First-principles data

According to r2SCAN, Sr4Zn3Si5 in P-6m2 has a Re(ε) at 633 nm of 2.5 and an imaginary part of the relative permittivity at 633 nm of 14.